[r²SCAN] C₃Ge₂Si₃ (No. 38), neutral carbon vacancy (VC) (site 2 of 2), 32-atom cell, μi = μi(pure element) (remark: doubtful: it includes the strain energy of another functional's geometry): formation enthalpy = 1.53 eV
[HSE06] CdHRb₂Sb (No. 11), cadmium-site aluminum (AlCd), 1 of 6 replaced: a = 7.514 Å, unit-cell parameter b = 4.715 Å, lattice parameter c = 10.69 Å, mean distance between the dopant and the closest atom = 1.681 Å, volumetric strain based on volume per atom = 0.635 %
[r2SCAN+D3(BJ)-ATM+SOC] ZrTaAlC (Imm2): theoretical bandgap energy = 0.00 eV
[vdW-DF-cx] Ag₂CuO (No. 12) (remark: doubtful: it includes the strain energy of another functional's geometry): mixing energy relative to Ag₃O and Cu₃O in the P3̄1m structure = 13.85 meV per atom
[r²SCAN] Cr2RhN (R3m), (11-20) surface, 5.4 Å film (remark: doubtful): work function φ = 4.37 eV
[GGA-PBEsol] Pd2AsTe (P-6m2), (11-20) surface, 7.9 Å film: specific surface energy = 0.65 J m-2
[r2SCAN+SOC] AgBa₅ (110) (No. 123), slab thickness = 5.9 Å (remark: doubtful: it includes the strain energy of another functional's geometry): specific surface energy = 0.32 J m-2
[EAM (force field)] Fe₂Ni₃Pt₄ (No. 42): polycrystalline shear wave velocity = 1.832 km s⁻¹, Debye temperature from elastic wave velocities = 265.7 K
[GGA-PBEsol] D03 Ta3W (Fm-3m), (110) surface, 4.6 Å film: specific surface energy = 2.84 J m-2
[GFN1-xTB (tight binding)] Pt₃S₂Se₆Zr (No. 156), neutral sulfur-on-selenium antisite defect (SSe) (site 1 of 6), calculated in a cell of 36 atoms: average DOS within approximately ±0.4 eV of the Fermi level = 0.468 states/eV per atom
[GGA-PBEsol] HfO₄Zr (No. 88): C44 = 31.57 GPa, Poisson's ratio νH in the Hill approximation = 0.330
[GGA-PBEsol] Sn3Ge4Si5 (Cm) (remark: doubtful: it relaxed to a cell whose proportions differ from the given one's by over 8%): average DOS within approximately ±0.4 eV of the Fermi level = 0.119 states/eV per atom
[HSE06] Ag₂CdO₄ (No. 15): a = 5.905 Å, lattice parameter c = 9.984 Å
[r²SCAN] Fe3Al (Immm) (remark: doubtful: it relaxed to a cell whose proportions differ from the given one's by over 8%): bulk modulus K = 161 GPa; vs measured: Fe3Al (Fm-3m): bulk modulus 136 GPa (298 K, isothermal)
[r²SCAN] Ga3Al2P5 (Imm2), (100) surface, 3.9 Å film: electron affinity (EA) = 3.63 eV
[HSEsol+SOC] Cd₂MgS₃ (100) (No. 36), slab thickness = 18.4 Å: theoretical smallest direct gap = 2.973 eV
[r²SCAN] Al₄GaIr (010) (No. 141), slab thickness = 4.2 Å: work function φ = 4.47 eV
[r2SCAN+rVV10] As₇Cu₆PbPt₂Sr₄ (No. 8), pair in the far arrangement (remark: doubtful: the cells may differ in a second way, such as a distortion that only some of them made, so their differences needn't come from the stated change): pair interaction energy E_int (negative values indicate attraction) = -0.202 eV
[r2SCAN+D3(BJ)+SOC] triclinic niobium trisulphide, niobium-site titanium (TiNb) (site 2 of 2), 1 of 8 replaced (remark: doubtful: it includes the strain energy of another functional's geometry): substitution energy = -0.55 eV
[MACE-MPA-0 (machine-learned potential)] Cr₇Ge₂MnSi₂W₄ (No. 42): volume per atom = 13.1 Å3/atom
[r²SCAN] Al₃Ir₂NiY₃ (No. 157), neutral iridium vacancy (VIr), calculated in a cell of 27 atoms: average DOS within approximately ±0.4 eV of the Fermi level = 0.600 states/eV per atom
[mBEEF] AsLi₆Sb (112̄0) (No. 187), slab thickness = 4.5 Å: ionisation energy = 3.63 eV
[GGA-PBEsol] Li₂NiO₃ (010) (No. 12), slab thickness = 8.4 Å: magnetic moment per atom = 0.17 Bohr magnetons per atom
[r²SCAN] SSe₇Zr₄ (No. 160): crystal density = 4.998 g/cm^3, average nearest-neighbour interatomic distance = 2.655 Å, a = 7.619 Å, lattice parameter c = 18.83 Å, mean S–neighbor distance (3 nearest neighbors) = 2.571 Å, mean Se–neighbor distance (3 nearest neighbors) = 2.700 Å
[GGA-PBEsol] GaN₅Sc₂Y₂ (No. 166), scandium-site indium (InSc), 1 of 6 replaced: substitution energy = 4.53 eV
[PET-OMAD-S (machine-learned potential)] CaIrTa (No. 129): E_form = -0.38 eV per atom
[HLE17] NiPt₉Sc₂ (No. 123): average DOS within approximately ±0.4 eV of the Fermi level = 0.932 states/eV per atom
[r²SCAN] FeRh₂S₄ (No. 141), neutral carbon interstitial (Cᵢ), calculated in a cell of 28 atoms: max. displacement of host atoms = 0.398 Å
[LDA] CTe₂Y₄ (001) (No. 12), slab thickness = 7.3 Å: work function φ = 3.16 eV
[HSE06] O₆Ti₃V (No. 146) (remark: doubtful): theoretical bandgap energy = 1.10 eV
[OFR2] C₂SiTi₂W (No. 194): average DOS within approximately ±0.4 eV of the Fermi level = 0.464 states/eV per atom
[r2SCAN+rVV10] Bi2Te3-type indium sesquitelluride (No. 166), indium-site selenium (SeIn), 1 of 14 replaced: a = 4.239 Å, lattice parameter c = 29.83 Å, mean dopant–neighbour distance over the 6 closest atoms = 3.039 Å, volumetric strain based on volume per atom = 0.412 %